Simulation summary

LAK on r²SCAN geometries predicts that an O atom (bonded to 2 Ga and 1 Zn; 3.07 Å from the defect) at interstitial H (charge +1; as a hydroxyl; nearest metals Ga at 2.4 Å, Zn at 2.5 Å, Zn at 2.6 Å, In at 2.9 Å and Zn at 2.9 Å) in amorphous phase of InGaZnO4 (270 K/ps quench) (remark: such values missed their lab check; a learned potential made the glass; includes a lasting rearrangement of the glass) has a nuclear quadrupole coupling constant C_Q of ¹⁷O of 5.30 MHz.